Simulation summary

At the WC level, the (101) surface of Cs2Ga3 (I4/mmm) (17.3 Å film) shows a work function of 1.55 eV.

At the PBEsol+DMFT level, the point defect Pb_{Nb} (5-fold site) in tetragonal BaNb4O6 (P4/mmm, No. 123) (25% Pb) shows a largest screened d-shell local moment in the paramagnetic phase of 0.073 Bohr magnetons and a highest instantaneous on-site magnetic moment of the d electrons of 1.563 Bohr magnetons.

According to r2SCAN+SOC, the (1 1 0) Heusler Rh2CuSn surface (Fm-3m, No. 225) (6.5 Å film) (remark: doubtful: it includes the strain energy of another functional's geometry) has a surface energy γ of 1.70 J m⁻².

According to DFT (PBEsol), the point defect Mn_{Ti} (next to 1 Al, 12 Fe and 3 Ti) in trigonal Ti3Fe8Al (P3m1, No. 156) (1 in 9) has a mean density of states in a window of roughly ±0.4 eV centred on EF of 1.196 states/eV per atom, a spin polarization ratio near the Fermi energy of -3.60 %, a net spin magnetic moment per cell of 21.6 Bohr magnetons and a maximum local spin moment of 2.772 Bohr magnetons.

According to MACE-MPA-0 (machine-learned potential), the (1 0 0) tetragonal TiNi5Cu2 surface (I4/mmm, No. 139) (7.2 Å film) has a surface energy γ of 2.11 J m⁻².

According to hybrid DFT (HSE06), the point defect V_{Ge}^0 (next to 4 Sn) in monoclinic ordered Sn0.5Ge0.25Si0.25 (Cm, No. 8) (24-atom cell, from the pure elements) (remark: doubtful: it includes the strain energy of another functional's geometry) has an energy of formation of 2.07 eV.

At the DFT-LDA level, the (1 1 0) tetragonal TaMo2 surface (P4/mmm, No. 123) (6.7 Å film) (remark: doubtful: it includes the strain energy of another functional's geometry) shows a surface energy γ of 3.32 J m⁻².

At the r2SCAN+rVV10 level, the point defect Ge_{Ni} (next to 8 Fe and 4 Mn) in tetragonal Mn3Fe6PdNi2 (P4mm, No. 99) (1 in 8) (remark: doubtful: it includes the strain energy of another functional's geometry) shows a ΔE_sub of -0.60 eV.

At the DFT (PBEsol) level, the (100) surface of Cs2SnBrI3 (Immm) (8.6 Å film) shows a computed lowest direct band-gap energy E_dir of 1.216 eV.

According to rev-vdW-DF2, the (1 0 0) monoclinic CoPt3Ni2 surface (C2/m, No. 12) (19.4 Å film) has a work function of 5.51 eV.

At the DFT (r2SCAN) level, Ge substituting for P (site 3 of 3) in In6N2P3Sb (Pm) (1 in 6) shows a cell parameter a of 5.751 Å, a length of lattice vector b of 3.942 Å, a length of lattice vector c of 12.31 Å, an average distance from the dopant site to its 4 nearest neighbors of 2.628 Å and a per-atom volume change ΔV/V0 of 0.506 %.

At the DFT (PBEsol) level, the (0 0 1) tetragonal MgCu4P2 surface (P42/mnm, No. 136) (9.3 Å film) shows a computed band gap of 0.00 eV.

At the DFT (PBEsol) level, TiNb2C (P63/mmc) shows a ΔEf of -0.31 eV per atom.

According to hybrid DFT (HSE06), the (1 0 0) monoclinic Pd2AuAg2In2 surface (C2/m, No. 12) (9.1 Å film) has a computed band gap of 0.00 eV.

According to DFT (PBEsol), the (1 1 0) Heusler ErAg2In surface (4.9 Å film) has a mean density of states in a window of roughly ±0.2 eV centred on EF of 2.187 states/eV per atom, a spin polarization ratio near the Fermi energy of -79.14 % and a maximum local spin moment of 2.350 Bohr magnetons.

At the DFT (r2SCAN) level, the point defect K_{Sr} in monoclinic SrCuZn3 (C2/c, No. 15) (1 in 6) shows a cell parameter a of 6.274 Å, a length of lattice vector b of 10.06 Å, a length of lattice vector c of 6.176 Å, an average distance from the dopant site to its 17 nearest neighbors of 3.372 Å and a per-atom volume change ΔV/V0 of 0.402 %.

At the DFT (r2SCAN) level, the point defect Se_{Cl} in teepleite (Na2H4BO4Cl) (1 in 4) shows a net spin magnetic moment per cell of 1 Bohr magnetons and a maximum local spin moment of 0.485 Bohr magnetons.

According to DFT (r2SCAN), the point defect Ni_{Cu} (site 2 of 2) in rhombohedral Co3Ag2Cu2 (R3m, No. 160) (25% Ni) has a mean density of states in a window of roughly ±0.4 eV centred on EF of 0.649 states/eV per atom, a spin polarization ratio near the Fermi energy of -59.05 %, a net spin magnetic moment per cell of 11.98 Bohr magnetons and a maximum local spin moment of 2.053 Bohr magnetons.

At the DFT-LDA level, monoclinic V4CuAgGa2 (Pm, No. 6) (remark: doubtful: it includes the strain energy of another functional's geometry) shows a ΔEf of -0.05 eV per atom.

According to DFT (PBEsol), the (110) surface of V5CoPt4 (P4/mmm) (5.6 Å film) has a mean density of states in a window of roughly ±0.2 eV centred on EF of 1.138 states/eV per atom.

According to hybrid DFT (HSE06), the point defect S_{Se} (site 2 of 2) in orthorhombic MoSeTe (Imm2, No. 44) (1 in 8) has a computed largest eigenvalue gap in the neighborhood of the Fermi level of 1.167 eV and a computed E_LUMO − E_HOMO of 1.167 eV.

According to WC, the (110) surface of chalcopyrite CuBSe2 (I-42d) (9.3 Å film) has a valence band maximum below the vacuum level of 5.18 eV.

At the DFT (r2SCAN) level, Co substituting for Pt (site 3 of 4) in Ti2Pt9Pd (P4/mmm) (1 in 18) shows a ΔE_sub of 0.43 eV.

According to DFT (r2SCAN), the (1 1 0) tetragonal Mg5Hf3 surface (P4/mmm, No. 123) (4.4 Å film) has a surface energy γ of 1.19 J m⁻².